Calculations on the recoil ejection of HfF4 from the surface of reconstructed a-HfO₂ surface with F (outward-normal kick to the whole HfF₄ group incl. shared ligands, 2 Hf-O and 3 F-Hf bonds to the surface, Hf 1.90 Å below the highest atom, 1.19 nm² cell, 0 K, one trajectory, 11.81 eV recoil) with r2SCAN molecular dynamics (remark: may be off, as the trajectory didn't conserve energy well; a learned potential made the glass) yield a normal kinetic energy of HfF₄ at 20.04 fs of 9.04 eV, a normal kinetic energy of HfF₄ at 38.04 fs of 6.27 eV, a normal kinetic energy of HfF₄ at 65.04 fs of 3.71 eV, a normal kinetic energy of HfF₄ at 100.95 fs of 1.83 eV, a normal kinetic energy of HfF₄ at 150.57 fs of 0.95 eV and a normal kinetic energy of HfF₄ at 220.09 fs of 0.52 eV.